Computed values

With the study of adsorption in HSE06+D4 (starting from r²SCAN+rVV10's structures), we obtain for the (100) face of Ca3AlSb3 (Pnma) a HSE06+D4 adsorption energy of sulfur of -1.08 eV. With the study of adsorption in HSE06+D4 (starting from r²SCAN+rVV10's structures), we obtain for the (112) surface of CuAu-ordered GaAlAs2 (P-4m2) a HSE06+D4 adsorption energy of sulfur of -0.17 eV. Calculations on the (0001) face of YCu3AgBe (R3m) with the study of adsorption in HSE06+D4 (starting from r²SCAN's structures) yield a HSE06+D4 adsorption energy of sulfur of -3.56 eV. Calculations on the (112) face of ScCu3 (I4/mmm) with the study of adsorption in HSE06+D4 (starting from r²SCAN's structures) yield a HSE06+D4 adsorption energy of sulfur of -3.17 eV.